Simulation summary

1. ordered RbTe0.5Se0.5S2 in P1, No. 1, ε_[001] = +2.4%, uniaxial: HSE06 unit-cell parameter a 6.269 angstrom, b-axis length 6.249 angstrom, cell parameter along the c axis 7.533 angstrom, crystallographic density Dx 3.201 g/cm^3, mean nearest-neighbor separation 2.463 angstrom, shortest Te–neighbor distance in the first coordination shell 2.607 angstrom